When ordered W0.5Mo0.5Se1.5S0.5 [No. 156] is calculated with rev-vdW-DF2, the volume is 19.9 A^3/atom.

When the strontium aluminum silicide Sr4Al7Si16 [No. 218] is calculated with DFT (r2SCAN), the lowest optic-mode frequency ω_opt,min is 36 1/cm, the highest Γ-point phonon frequency without LO–TO splitting is 437 1/cm and the Sr vibrational wavenumber (in phase with its own images) is 70 1/cm.

When Cd2ZnGaSi2As5S [P1] is calculated with DD-r2SCANH with spin-orbit coupling, the computed bandgap energy is 2.10 eV.

When CoFe3Al8N12 [P3m1] is calculated with DFT (r2SCAN), the volume is 10.5 A^3/atom.